Computed values

| Crystal | System | Theory | Remark | Al 2p3/2 binding energy shift relative to the substrate peak [eV] |
|---|---|---|---|---|
| bare amorphous Al2O3 | surface Al atom (bonded to 5 O; 2.4 Å below the adsorbate-free surface's top heavy atom) beside intact adsorbed PH3, coverage 0.90 per nm² | HSE06 ΔSCF on r2SCAN+rVV10 geometries | its lab check passed, but had no case like this; one small patch, and a learned potential made the glass | 0.26 |
| AlN(10-10) (clean surface) | surface Al atom (bonded to 3 N, and to F of the adsorbate; 0.1 Å below the adsorbate-free surface's top heavy atom) beside intact adsorbed octafluorocyclobutane, surface coverage 1.08 nm⁻² | HSE06 ΔSCF on r2SCAN+rVV10 geometries | its lab check passed, but had no case like this | 0.97 |